compound, symmetry, method, remark, Pd₃CuO–Co₃CuO mixing energy (Pm3̄m endmembers as reference) [meV/atom]
CoPd2CuO, P4/mmm, r2SCAN-L, doubtful: it includes the strain energy of another functional's geometry, -29.62